Calculated properties

1. Ni substituting for Al at the asymmetric 52.2° grain boundary (3 -4 0)/(2 -11 10) (Σ75) in CsCl-type NiAl, lowest arrangement found, 3.25 antisite atoms per nm²: RPBE (remark: not checked against measurements; may depend on the cell's size) segregation energy averaged over the antisite atoms (from a substitutional site in bulk NiAl, negative = favourable) -0.61 eV